Simulation summary

overall ALD reaction MoCl$_{4}$(g) + 2 CH$_{3}$CH$_{2}$OH(g) → Mo(s) + 2 CH$_{3}$CHO(g) + 4 HCl(g) / CCSD(T) with measured sublimation enthalpies / reaction enthalpy at 298 K 0.85 eV
reaction Ru(acac)3(g) + 3/2 CH3CH2OH(g) → Ru(s) + 3/2 CH3CHO(g) + 6 C2H4(g) + 3 CO2(g), acac: acetylacetonate / ωB97M(2) with measured sublimation enthalpies (remark: the same calculation in ωB97M-V missed its lab check) / reaction enthalpy at 298 K 3.45 eV